Calculated properties

We ran PET-OMat-S (machine-learned potential) on hexagonal Mn3Ge (space group #194) ((0001) biaxial strain, ε = +2.4%) and found that its lowest optical phonon frequency at Γ (imaginary shown as negative) is 99.71 cm^-1.